Computed values

At the HSE06 level, the v_{Ag}⁰ defect in ScAgTe2 [P-421m] (32-atom cell, from the pure elements) (remark: doubtful: it includes the strain energy of another functional's geometry) shows a defect formation energy of 0.86 eV.

At the LDA level, the v_{Sr}⁰ defect in Sr2Fe3O3S2 [Pbam] (40-atom cell, from the pure elements) (remark: doubtful: it includes the strain energy of another functional's geometry) shows a defect formation energy of 4.81 eV.

According to PBEsol, the v_{Ti}⁰ defect in Mg2ZrTiN4 [P2/m] (48-atom cell, from the pure elements) has a defect formation energy of 10.47 eV.

According to r2SCAN+SOC, the v_{C}⁰ defect in ZrTiCSe [P63mc] (32-atom cell, from the pure elements) has a defect formation energy of 3.29 eV.

According to PBEsol, the v_{In}⁰ defect in YInGeS4 [P21] (28-atom cell, from the pure elements) has a defect formation energy of 1.06 eV.

According to r2SCAN, the v_{Mn}⁰ defect in YMnPt6 [P4/mmm] (32-atom cell, from the pure elements) (remark: doubtful: it includes the strain energy of another functional's geometry) has a defect formation energy of 2.53 eV.

At the MS-PBEl level, the Si_{Ni}⁰ defect (next to 3 Ge and 3 Ni) in Sr2Ni4GeSi [P-3m1] (32-atom cell, from the pure elements) (remark: doubtful: it includes the strain energy of another functional's geometry) shows a defect formation energy of 0.23 eV.

According to HSE06, a neutral Ga-on-Sb antisite (site 1 of 4) in Ga2AlSb3 [Pmm2] (24-atom cell, from the pure elements) (remark: doubtful: it includes the strain energy of another functional's geometry) has a defect formation energy of 2.06 eV.

According to TM, the v_{Ta}⁰ defect (site 1 of 2) in Zr3Ta2AlC2 [P3m1] (32-atom cell, from the pure elements) (remark: doubtful: it includes the strain energy of another functional's geometry) has a defect formation energy of 3.89 eV.

At the r2SCAN level, the v_{Sn}⁰ defect (site 3 of 3) in ordered Sn0.1875Ge0.4375Si0.375 [Cm] (32-atom cell, from the pure elements) shows a defect formation energy of 1.66 eV.

At the HSE06 level, a neutral Se vacancy (3-fold site) in a sheet of Bi2SSe2 (35-atom cell, from the pure elements) shows a defect formation energy of 1.70 eV.

According to HSE06, a neutral Pb-on-Hg antisite in Pb2HgS2I2 [C2/m] (35-atom cell, from the pure elements) (remark: doubtful: it includes the strain energy of another functional's geometry) has a defect formation energy of 0.13 eV.

At the SevenNet-l3i5 (machine-learned potential) level, the v_{N}⁰ defect (next to 1 Cr, 4 Nb and 1 Ti) in Cr2Ti2NbN5 [I4mm] (50-atom cell, from the pure elements) (remark: not the ground state) shows a defect formation energy of 1.18 eV.

At the PBEsol level, the Ti_{i}⁰ defect in Ti6FeIn2 [P-62m] (27-atom cell, from the pure elements) shows a defect formation energy of 2.19 eV.

At the HSE06 level, the v_{W}⁰ defect (site 2 of 2) in TiNb2WC2 [Pm] (24-atom cell, from the pure elements) (remark: doubtful: it includes the strain energy of another functional's geometry) shows a defect formation energy of 4.83 eV.

At the PET-OMat-S+D3(BJ) (machine-learned potential) level, the v_{Al}⁰ defect (site 1 of 2) in ordered In0.25Al0.75N [Amm2] (32-atom cell, from the pure elements) shows a defect formation energy of 9.20 eV.

At the SOGGA level, the v_{Ru}⁰ defect in Ba3RuN3 [P63/m] (28-atom cell, from the pure elements) (remark: doubtful: it includes the strain energy of another functional's geometry) shows a defect formation energy of 3.26 eV.

At the PBEsol level, the Sn_{Mg}⁰ defect in MgSn2 [R32] (24-atom cell, Sn-rich) shows a defect formation energy of -0.16 eV.

At the HSE06 level, the S_{i}⁰ defect in ZrMoS4 [P-3m1] (48-atom cell, from the pure elements) (remark: doubtful: it includes the strain energy of another functional's geometry) shows a defect formation energy of 2.04 eV.

According to r2SCAN, the Ga_{Zr}⁰ defect in ZrGaSe [P4/nmm] (24-atom cell, from the pure elements) has a defect formation energy of 3.50 eV.

At the vdW-DF2 level, a neutral Rh-on-Ge antisite (9-fold site) in ZrRh6Ge4 [P-6m2] (33-atom cell, from the pure elements) (remark: doubtful: it includes the strain energy of another functional's geometry) shows a defect formation energy of 3.40 eV.

At the r2SCAN+SOC level, the v_{B}⁰ defect (site 3 of 3) in Ga3Al2B3P8 [P222] (32-atom cell, from the pure elements) shows a defect formation energy of 3.33 eV.

At the r2SCAN level, the v_{Hf}⁰ defect in HfTa3Nb2N6 [P3m1] (48-atom cell, from the pure elements) shows a defect formation energy of 1.27 eV.

At the mBEEF level, the v_{Rh}⁰ defect in MgRhPdGa [F-43m] (32-atom cell, from the pure elements) (remark: doubtful: it includes the strain energy of another functional's geometry) shows a defect formation energy of 1.22 eV.